First-principles data

crystal & space group & system & experimental value & functional & maximum local spin moment [Bohr magnetons] \\
\hline
orthorhombic Pb$_2$FeNbO$_6$ & #25 & ferromagnetic (100) planes stacked antiferromagnetically & PbFe0.5Nb0.5O3 (alloy, rhombohedral perovskite, R3): ordered moment 2.55 μB (polycrystal, for Fe, 4.2 K, neutron diffraction) & DFT-PBEsol & 3.749 \\